DFT results

According to HSE06 hybrid DFT, ScV3O9 (space group C2/c) has a calculated smallest direct gap of 4.15 eV and a calculated Eg (with SOC) of 4.11 eV.